First-principles data

crystal & symmetry & functional & volume [Å³ per atom] \\
\hline
monoclinic Ag₄AlGaB₂S₈ & C2, monoclinic & PET-OMAD-S (machine-learned potential) & 18 \\